First-principles data

When CaZn2N2 in P-3m1, no. 164 is calculated with DFT-LDA, the electron effective mass is 0.10 electron masses.
We ran PBEsol+D3 on AuAlSe2 in P6_3/mmc, no. 194 and found that its electron effective mass is 0.15 electron masses.
When InGaY2N4 in Pm is calculated with DFT-LDA, the electron effective mass is 0.13 electron masses.
When BaSrHf2O6 in P4/mmm (+1% uniaxial strain along [001]) is calculated with DFT (PBE), the electron effective mass is 0.49 electron masses.
We ran r2SCAN meta-GGA on La2YLuO6 in Pm (remark: doubtful) and found that its electron effective mass is 1.19 electron masses.
When CaCrO4 in I41/amd (+0.75% biaxial strain in the (001) plane) is calculated with mBJ, the electron effective mass is 2.38 electron masses.
When T2-MgAl2C2 ((11-20)-plane biaxial strain: -2.4%, cell clamped out of plane) is calculated with DFT-LDA, the electron effective mass is 0.36 electron masses.
We ran DFT (PBEsol) on cubic lanthanum aluminate (sheared by +3.38% between the [001] and [110] axes) and found that its electron effective mass is 0.52 electron masses.
We ran PBEsol+U on KBiTi2O6 in C2/m, no. 12 and found that its electron effective mass is 1.18 electron masses.
When Ba4PbTi5O15 in P4/mmm, no. 123 is calculated with r2SCAN meta-GGA, the electron effective mass is 0.67 electron masses.
When NaGe3P3 in Pmc2_1, no. 26 is calculated with DFT (PBE), the electron effective mass is 0.42 electron masses.
We ran DFT (PBEsol) on ordered PbS0.6Te0.4 in R-3m, no. 166 and found that its electron effective mass is 0.12 electron masses.
When Pb4SnS3Se2 in I4mm, no. 107 is calculated with LAK, the electron effective mass is 0.22 electron masses.
When arsenolite (arsenic trioxide) is calculated with rev-vdW-DF2, the electron effective mass is 1.13 electron masses.
When Sn2Ge2Se3Te in Pm, no. 6 is calculated with GLLB-SC, the electron effective mass is 0.32 electron masses.
We ran DFT (PBEsol) on Ruddlesden-Popper strontium orthostannate in I4/mmm, no. 139 ((001)-plane biaxial strain: +2%, cell clamped out of plane) and found that its electron effective mass is 0.35 electron masses.